First-principles data

ordered Sn₀.₃₇₅Si₀.₃₇₅Ge₀.₂₅ [Cm] / HISS / V/N: 25.6 Å^3/atom
Fr2MoOCl5 [I4mm] / PBEsol+U / V/N: 30.4 Å^3/atom